amorphous MoO3 with 4.1 OH per nm² (a model of molybdenum's native oxide) versus amorphous SiO2 with 4.1 OH per nm², initial uptake of tricarbonyl(trimethylenemethane)ruthenium with no inhibitor, precursor at 10 Pa | transition-state theory on HSE06-D3(BJ)//r²SCAN+rVV10 (no better than guessing on published processes) (remark: r2SCAN+rVV10 missed its lab check on sticking probabilities; first steps on ideal surfaces, not a film's selectivity; one patch of a glass that a learned potential made; the reference surface relaxed to a lower form; the slab has a lower form; this approach missed its lab check on selectivity; uptake on oxidised Mo may be too low) | log10 of the uptake rate on oxidised Mo over that on SiO2 (150 °C) 2.9
MoF₅* → MoF₄* + F* on the Si-terminated tetragonal MoSi₂(112) surface | harmonic transition-state theory on r²SCAN+rVV10//rev-vdW-DF2 (remark: the same calculation in rev-vdW-DF2 missed its lab check on barriers; further bonds break past the saddle) | log10 of the forward rate constant in s⁻¹ (200 °C) 9.8 | log10 of the forward rate constant in s⁻¹ (300 °C) 10.3 | log10 of the forward rate constant in s⁻¹ (400 °C) 10.6 | log10 of the backward rate constant in s⁻¹ (300 °C, per site at unit coverages) 1.2 | log10 of the reaction probability per collision from the gas (300 °C) 0.0
cation–anion codoped Pca2₁ Hf₀.₅Zr₀.₅O₂ (Y on 3.12% of cation sites, H on 1.56% of anion sites), stress-free, one quasi-random Zr16Hf15YO63H cell | DFT (PBEsol) (remark: not checked against measurements) | lattice constant a 5.245 Å | lattice constant b 5.042 Å | lattice constant c 5.067 Å
an isolated pair of neutral N and Ge atoms, lowest electronic state found, classical scattering by the repulsive part of the potential, by centre-of-mass energy | scalar-relativistic CCSD(T) (remark: not checked against measurements) | momentum-transfer cross section (at 100 eV) 2.32 Å² | momentum-transfer cross section (at 300 eV) 1.29 Å² | momentum-transfer cross section (at 1000 eV) 0.608 Å² | momentum-transfer cross section (at 3000 eV) 0.266 Å²
the gas-phase dissociative electron attachment e⁻ + GaMe2(NSi2H6) → GaMe2⁻ + NSi2H6 | ωB97M-V//ωB97X-D3(BJ) (remark: not checked against measurements) | thermochemical threshold energy at 0 K 3.31 eV
SiH2(NHtBu)2 adsorbed on Si(100)-(2×1), with one F on each dimer atom, coverage 0.42 per nm², intact | rev-vdW-DF2//r²SCAN+rVV10 (remark: not checked against measurements) | adsorption energy (negative if bound) -0.53 eV
gas-phase ion-pair formation e⁻ + SnH2(NH2) → SnH2⁺ (as loosely held pieces) + NH2⁻ + e⁻ | r²SCAN-D4//ωB97X-D3(BJ) (remark: not checked against measurements) | thermochemical threshold energy at 0 K 9.43 eV
fourth intermediate in the aqueous cleavage of the Si-N bond of Si(NH2)F2-NH2 (a cluster model of silicon nitride) by HF with H3O⁺, 3 further explicit waters, etchant at 1 mol/L, its parts already together, associative path; at this point: adduct | ωB97M-V/SMD//B3LYP-D4 | Si-N Wiberg bond order (bond to the leaving group) 0.47 | intrinsic atomic orbital charge on the central Si 1.95 e | intrinsic atomic orbital charge on the leaving N -0.76 e | Si-O Wiberg bond order (new bond) 0.45
a-InGaZnO (In:Ga:Zn = 3:2:1), O atom (bonded to 3 In and 1 Ga; 3.21 Å from the defect) at an O vacancy (charge +2; the missing O was bonded to 2 In and 1 Ga; nearest metals In at 2.0 Å, In at 2.4 Å, Ga at 2.6 Å, Ga at 3.0 Å and Ga at 3.4 Å) | DFT (r2SCAN) (remark: such values missed their lab check; a learned potential made the glass) | quadrupole coupling C_Q of ¹⁷O 2.98 MHz | field-gradient asymmetry η 0.39
scission of CHOH* into COH* and H* on the (011) face of PtSi terminated by Si (axes b < a < c) | harmonic transition-state theory on RPBE//rev-vdW-DF2 (remark: the surface itself rearranges) | log10 of the backward rate constant in s⁻¹ (300 °C, per site at unit coverages) 2.6
N_Se in free-standing monolayer 2H-WSe₂ | r²SCAN+rVV10 (remark: such values missed their lab check) | transition level above valence band (+1/0) -0.25 eV | transition level below conduction band (+1/0) 1.96 eV | transition level relative to the vacuum level (+1/0) -5.60 eV | transition level above valence band (0/-1) 0.71 eV | transition level below conduction band (0/-1) 1.00 eV | transition level relative to the vacuum level (0/-1) -4.64 eV
dissociation step Mo(NH)(CO)₂(ad) → Mo(CO)₂(ad) + NH(ad) on β-Mo₂N(001) with mixed Mo/N termination | optB88-vdW//rev-vdW-DF2 (remark: the same calculation in rev-vdW-DF2 missed its lab check) | activation barrier from the adsorbed reactant 0.70 eV